{"formula": "CaAl2Se4 (100)", "sg": "I422", "case": "3.7 Å thick", "xc": "mTASK", "ionization energy [eV]": 6.35}
{"formula": "Sn4SeTe3", "sg": "P2/c", "case": "(110) surface, 11.1 Å film", "xc": "rev-vdW-DF2", "ionization energy [eV]": 4.29}
{"formula": "Sn5GeSe6 (010)", "sg": "C2/m", "case": "12.5 Å thick", "xc": "BEEF-vdW", "ionization energy [eV]": 4.75}
{"formula": "Sr2Bi2O2Te3 (010)", "sg": "C2/m", "case": "4.2 Å thick", "xc": "vdW-DF2", "ionization energy [eV]": 5.14}
{"formula": "RbLi2BiCl6 (11-20)", "sg": "R-3", "case": "9.9 Å thick", "xc": "HSE06", "ionization energy [eV]": 7.78}
{"formula": "anatase HfO2 (110)", "case": "8.4 Å thick", "xc": "HSE06@PBE", "ionization energy [eV]": 7.56}
{"formula": "BaSbO2Cl (100)", "sg": "Cmcm", "case": "8.7 Å thick", "xc": "r²SCAN+D3(BJ)", "ionization energy [eV]": 5.94}
{"formula": "AgSbS2 (100)", "sg": "P4mm", "case": "8.2 Å thick", "xc": "HSE06", "ionization energy [eV]": 5.12}